First-principles data

- an adatom of Ti on free-standing monolayer MoS2 (2H) under 2% biaxial compression: dielectric-dependent range-separated hybrid r²SCAN (remark: such values missed their lab check) transition level above valence band (+2/+1) 0.60 eV, transition level below conduction band (+2/+1) 2.41 eV, transition level relative to the vacuum level (+2/+1) -5.97 eV
- a-HfO2 functionalized with OH at 6.7 groups/nm², N atom (bonded to 2 C and Mo; one of 2 alike) of intact adsorbed Mo(NMe2)4, coverage 0.84 per nm²: r²SCAN ΔSCF on r²SCAN+rVV10 geometries (remark: not checked against measurements; one small patch, and a learned potential made the glass; a lower magnetic state wasn't used; at best metastable, as a reacted form is lower) core-level N 1s binding-energy shift (relative to N bonded to 2 C and Mo in gaseous Mo(NMe2)4) -0.56 eV, initial-state part of the N 1s shift (relative to N bonded to 2 C and Mo in gaseous Mo(NMe2)4) 0.47 eV, final-state (screening) part of the N 1s shift (relative to N bonded to 2 C and Mo in gaseous Mo(NMe2)4) -1.03 eV
- the reaction Si2Cl6* → 2 SiCl3* on Si-terminated PtSi(011) (axes b < a < c) precovered with 15.8 Si per nm², 1.58 nm² cell: harmonic transition-state theory on RPBE//rev-vdW-DF2 (remark: the search may have missed a lower arrangement of the layer; DFT didn't follow the whole path; may be too fast, as any rise to the separated fragments isn't counted; the reactant is unbound in this method, so this means little) log10 of the forward rate constant in s⁻¹ (200 °C) -1.8, log10 of the forward rate constant in s⁻¹ (300 °C) 0.7, log10 of the forward rate constant in s⁻¹ (400 °C) 2.5
- sapphire (aluminium oxide), N-Hf pair (NO–HfAl), charge -1, spin 1/2, about C1 symmetry, nucleus: N with 3 Al at 1.82 to 1.92 Å and 1 Hf at 2.05 Å, part of the defect, 2.05 Å from the atom with the most spin: DD-PBE0 on HSE06 geometries isotropic ¹⁴N hyperfine coupling a -1.17 MHz, axial ¹⁴N hyperfine coupling b (A∥ = a + 2b) 0.31 MHz, quadrupole coupling eQVzz/h of ¹⁴N -1.33 MHz, net spin on the atom (in its Voronoi cell) 0.000 electrons
- Nb2N (P-31m), Mn migration by the interstitial mechanism: r²SCAN (remark: not checked against measurements) migration barrier (within the (001) plane) 0.88 eV, upper bound on the migration barrier (in all three dimensions) 1.30 eV, solution energy at the highest saddle (against bulk Mn) 5.70 eV, energy of the true interstitial above the lowest form, where it takes a host atom's site 0.17 eV, migration barrier as a true interstitial, never resting on a host atom's site 0.71 eV
- α-quartz SiO2(0001) with 9.7 F per nm², etch step (*O)SiF3 + Cl(g) → *O• + SiClF3(g) (Cl• breaking the last Si-O back bond, from the Si side; once the site has reacted with 1 HF), 1.44 nm² cell: transition-state theory on RPBE//r²SCAN+rVV10 (remark: r2SCAN+rVV10 missed its lab check on barriers; semilocal DFT tends to lower or remove radicals' barriers; without the halogen atom's spin-orbit coupling) log10 of the rate of crossing the barrier in s⁻¹ (from the gas at 1 Torr, per free site, 25 °C) -16.3, log10 of the rate of crossing the barrier in s⁻¹ (from the gas at 1 Torr, per free site, 250 °C) -7.5, log10 of the rate of crossing the barrier in s⁻¹ (from the gas at 1 Torr, per free site, 600 °C) -2.8
- nickel monosilicide (NiSi) (Pnma, No. 62), random substitution of nickel by ruthenium, 6.2 per 100 lattice sites, or 12% of the Ni sites, atoms at rest, averaged over directions: LDA + Kubo-Greenwood on PBEsol geometries (remark: a cell changed shape, which a film might not allow) residual resistivity 84.0 μΩ cm, residual resistivity per defect concentration 13 μΩ cm per % of sites
- amorphous phase of In-Ga-Zn-O with 1:4:1 cation stoichiometry, Ga atom (bonded to 4 O at 1.81 to 1.85 Å), defect-free, quenched sample 6: r²SCAN (remark: such values missed their lab check; a learned potential made the glass) quadrupole coupling C_Q of ⁷¹Ga 20.5 MHz, field-gradient asymmetry η 0.48
- Ru(0001) slab with an ordered (2×2) overlayer of O adatoms in threefold hcp positions (¼ monolayer), Pt atom (bonded to 4 C, and to 3 Ru of the surface) of intact adsorbed Pt(MeCp)Me3, coverage 0.99 per nm²: r²SCAN+rVV10 (remark: partly dissociated, with a bond stretched by over 18%) shortest bond length Pt-C 2.12 Å, longest bond length Pt-C 2.22 Å, shortest bond length Pt-Ru (to the surface) 2.58 Å, longest bond length Pt-Ru (to the surface) 2.75 Å, height above the adsorbate-free surface's top heavy atom 1.1 Å
- SiO2 on Si0.5Ge0.5(001) strained to Si, Si dangling bond (backed by two Si and one Ge, a centre of the Pb family) near the interface, 0.9 Å into the Si0.5Ge0.5 from interface 1, total charge 0, reaction: Si• + HCl → Si-Cl + H: r²SCAN+rVV10 (remark: one path at one site in one model; not checked against measurements) reaction energy from separated reactants to separated products 0.43 eV
- bare Si(100)-p(2×2) surface with asymmetric dimers, one impact of a neutral 25 eV Xe atom, incident along the normal, aimed at a point 0.1 Å from the highest Si atom, on a line that passes 0.10 Å from Si at the top and 1.82 Å from Si 1.4 Å below the top, slab at 0 K: PBEsol molecular dynamics (remark: not checked against measurements; one trajectory, not a mean) kinetic energy of the reflected Xe 1.46 eV, share of its energy that the reflected Xe keeps 5.9 %
- polar orthorhombic (Pca21) HfO2 with Al on 6.25% of the cation sites and Ta on 6.25% of the cation sites, (001) film at -2% biaxial strain, one quasi-random Hf28Al2Ta2O64 cell, uniform polarization reversal with oxygen crossing the cation planes, through Pbcm: HSE06 on r²SCAN+rVV10 geometries (remark: not checked against measurements) switching barrier 163.6 meV per formula unit
- amorphous In-Ga-Zn oxide (In:Ga:Zn = 1:3:2), O atom (neighbours Zn at 1.84 Å (which has 4 O), Ga at 1.96 Å (4 O), In at 2.11 Å (5 O), Zn at 2.16 Å (5 O); 2.35 Å from the defect) at interstitial H (charge -1; as H on metal; nearest metals Ga at 1.8 Å, In at 2.1 Å, Ga at 2.5 Å, Zn at 2.6 Å and Ga at 2.6 Å): HSE06 ΔSCF on r²SCAN geometries (remark: not checked against measurements; a learned potential made the glass; usually not the lowest form at this charge; without the cell's charged background, about 0.2 eV higher per unit of positive charge) core-level O 1s binding-energy shift (relative to its element's mean in the defect-free film) -0.74 eV
- gaseous GaHMe, name: hydrido(methyl)gallium: binary-encounter-Bethe (BEB) theory on G0W0 levels//ωB97X-D3(BJ) (remark: not checked against measurements) electron energy at the peak of the ionization cross section 68 eV
- CdF2(111), reaction Cd* + 2 F* + 2 SiBr4(g) → Cd vacancy + CdBr2(g) + 2 SiFBr3(g) at a top Cd atom (originally bonded to 7 F), 1.50 nm² cell: ωB97M-V//r²SCAN+rVV10 (remark: r2SCAN+rVV10 missed its lab check on which materials etch) overall reaction energy per atom removed 1.42 eV
- wurtzite BeO (P63mc), vacancy on Be's site, charge -2: PBEsol (partly with r²SCAN force constants) + T-matrix (remark: not checked against measurements; the defect's scattering is probably a little low; a charged defect's resonance can depend on the cell's size; a lower structure may have been missed; this charge state may not be the stable one) lowest resonant phonon-scattering frequency (sharp or broad, from the scattering phase shifts) 9.2 THz
- zinc-blende indium monophosphide (F-43m, No. 216), P-site B (BP), neutral, 2 unpaired electrons, 1e20 defects/cm³: HSE06 (partly with r²SCAN force constants) + T-matrix and Boltzmann transport (remark: the same calculation in r2SCAN missed its lab check; leaves out scattering by the defect's spin or reorientation; rough, as its electronic state depends on the k-points) lattice thermal conductivity at 200 K 19.8 W/(m K), lattice thermal conductivity at 400 K 14.0 W/(m K), lattice thermal conductivity at 600 K 10.9 W/(m K)
- BCoRe (Pnma, No. 62): PBEsol (remark: not checked against measurements; the lattice has imaginary phonons at 295 K in one or more functionals) ballistic conductance per area (across the (111) plane) 0.626 ×10¹⁵ S/m², ballistic conductance per area (mean over all planes) 0.531 ×10¹⁵ S/m²
- aluminum monophosphide (AlP) (F-43m, No. 216), (111) surface, 19.0 Å slab, with a stepped cut in a cell of 7.74 × 7.74 Å at 60°, on one of the slab's two faces, for the P atom 0.87 Å below the outermost atom: r²SCAN (remark: may depend on the slab's thickness) Bader charge -2.08 e, shortest P-Al distance 2.307 Å
- the gas-phase silylation Hf(N(CH3)2)4 + SiHCl3 → Hf(N(CH3)2)3(SiCl3) + HN(CH3)2: PBE0-D3(BJ)//ωB97X-D3(BJ) (remark: not checked against measurements) reaction enthalpy at 298 K 33.3 kJ/mol
- monoclinic gallia, Zn-Hf pair (ZnGa–HfGa), charge +1, spin 1/2, on the Ga site with 4 O at a mean 1.84 Å and the Ga site with 6 O at a mean 2.00 Å, about C1 symmetry, nucleus: Ga with 4 O at 1.82 to 1.87 Å, 3.19 Å from the atom with the most spin: DD-PBE0 on HSE06 geometries (remark: the isotropic part lacks core polarization) isotropic ⁶⁹Ga hyperfine coupling a -28.0 MHz, axial ⁶⁹Ga hyperfine coupling b (A∥ = a + 2b) 0.60 MHz
- hafnium zirconate (HfZrO4) (P-1, No. 2), Zr-site Fe (FeZr), an ordered alloy: DD-RSH-CAM (remark: less sure for a partly filled d or f shell; this method missed its lab check) transition level above valence band (0/-1) 1.55 eV, transition level below conduction band (0/-1) 4.98 eV, transition level above valence band (-1/-2) 4.54 eV, transition level below conduction band (-1/-2) 1.99 eV
- OH⁻-driven cleavage of the Si-O linkage of SiH3-OH in water, 3 further explicit waters, etchant at 1 mol/L, associative path: PBE0-D3(BJ)/SMD//B3LYP-D4 (remark: this method missed its lab check) Gibbs energy of the reactant complex relative to the separated reactants (25 °C) -11.8 kJ/mol, Gibbs energy of the first transition state relative to the separated reactants (Si-O forms, 25 °C) 41.0 kJ/mol, Gibbs energy of the intermediate relative to the separated reactants (adduct, 25 °C) 13.9 kJ/mol, Gibbs energy of the second transition state relative to the separated reactants (Si-O breaks, 25 °C) 41.2 kJ/mol, Gibbs energy of the product complex relative to the separated reactants (25 °C) -15.9 kJ/mol
- titanium trialuminide (TiAl3) (I4/mmm, No. 139), Ar at an interstitial site (Ar(i)), most stable site, Ar takes a site of Al and pushes that atom out, Ar next to 4 Ti and 8 Al, host Al displaced off the lattice sites, Ar taken from Ar gas: PBEsol on rescaled r²SCAN geometries (remark: not checked against measurements; the lowest interstitial has a host atom off its site, which may take a high barrier to reach; in the undisturbed crystal it would dissolve less, bind to vacancies much more strongly and perhaps move faster) solution energy (without zero-point energy) 8.08 eV, solution energy (with zero-point energy from r2SCAN) 8.10 eV
- the reaction SiH3N(CH3)2* → SiH2N(CH3)2* + H* on Ni-terminated δ-Ni2Si(100) (axes b < a < c) precovered with 5.7 Cl per nm², 1.05 nm² cell: harmonic transition-state theory on RPBE//rev-vdW-DF2 (remark: the layer rearranges into a higher form than its reference, and a lower one may exist; it may split as it lands; may be too fast, as any rise to the separated fragments isn't counted) log10 of the forward rate constant in s⁻¹ (200 °C) 12.7, log10 of the forward rate constant in s⁻¹ (300 °C) 12.7, log10 of the forward rate constant in s⁻¹ (400 °C) 12.7
- B4 zinc monoxide, Zn-site Sr (SrZn), neutral: HSE06 on-site force constant of Sr (softest direction) 10.8 eV/Å², on-site force constant of Sr (intermediate direction) 12.8 eV/Å², on-site force constant of Sr (stiffest direction) 12.8 eV/Å²
- aqueous oxidation of the Ge-Ge bond of Ge(OH)2-Ge on an edge of a ten-atom cage cut from germanium and capped with H, as on a (100) face (a cluster model of germanium) by H2O2, 3 further explicit waters, etchant at 1 mol/L, one-step oxidation: ωB97M-V/C-PCM//B3LYP-D4 (remark: this method missed its lab check) Gibbs energy of the reactant complex relative to the separated reactants (25 °C) 23.5 kJ/mol, Gibbs energy of the transition state relative to the separated reactants (2 Ge-O bonds form, Ge-Ge breaks and O-O breaks, 25 °C) 127.7 kJ/mol, Gibbs energy of the product complex relative to the separated reactants (25 °C) -330.6 kJ/mol
- SiO2 layer on Si(001) (model no. 2), Si dangling bond (backed by three Si, a centre of the Pb family) with added H near the interface, 1.1 Å into the Si from interface 1: r²SCAN (remark: one site in one model; a lower structure may be missing; the same calculation in HSE06 missed its lab check) binding energy (positive if bound) relative to interstitial H 7.0 Å into the Si (Fermi level at the VBM of Si) 2.05 eV, binding energy (positive if bound) relative to interstitial H 7.0 Å into the Si (Fermi level at mid-gap of Si) 2.43 eV, binding energy (positive if bound) relative to interstitial H 7.0 Å into the Si (Fermi level at the CBM of Si) 2.35 eV
- amorphous phase of In-Ga-Zn-O with 2:1:3 cation stoichiometry, O atom (bonded to 1 In, 1 Ga and 1 Zn; 3.76 Å from the defect) at interstitial H (charge +1; as a hydroxyl; nearest metals Zn at 2.4 Å, In at 2.7 Å, In at 2.7 Å, Zn at 2.9 Å and Zn at 3.0 Å): r²SCAN (remark: such values missed their lab check; a learned potential made the glass) quadrupole coupling C_Q of ¹⁷O 5.15 MHz, field-gradient asymmetry η 0.21
- an O vacancy with added NH near the interface of monoclinic HfO2(001) on amorphous SiO2, 0.2 Å into the monoclinic HfO2 from interface 1: HSE06 (remark: one site in one model; involves a charge at which the stack's own anions bond to each other; this method missed its lab check) transition level above valence band of monoclinic HfO2 (+2/0) 1.05 eV
- amorphous phase of In-Ga-Zn-O with 3:1:1 cation stoichiometry, In atom (bonded to 5 O at 2.05 to 2.34 Å), defect-free, quenched sample 5: r²SCAN (remark: such values missed their lab check, which had only other elements; a learned potential made the glass) quadrupole coupling C_Q of ¹¹⁵In 255 MHz, field-gradient asymmetry η 0.82
- elementary step SiF3CH3* → CH3* + SiF3* on Ti5Si3(0001) with mixed Si/Ti termination: harmonic transition-state theory on r²SCAN+rVV10//rev-vdW-DF2 (remark: the same calculation in rev-vdW-DF2 missed its lab check on barriers; run without spin, with rev-vdW-DF2's change with spin added; the program warned about an electronic state) log10 of the forward rate constant in s⁻¹ (200 °C) 2.5, log10 of the forward rate constant in s⁻¹ (300 °C) 4.3, log10 of the forward rate constant in s⁻¹ (400 °C) 5.6, log10 of the backward rate constant in s⁻¹ (300 °C, per site at unit coverages) -4.6, log10 of the reaction probability per collision from the gas (300 °C) -0.2